CaMgZn4As4 in P-1, neutral As-on-Zn antisite (4-fold site), 30-atom cell, from the pure elements; BLYP (remark: doubtful: it includes the strain energy of another functional's geometry); defect formation energy 2.58 eV
ScInO3 in R-3, (0001) surface, 14.2 Å film; RPBE; ionization potential (IP) 5.95 eV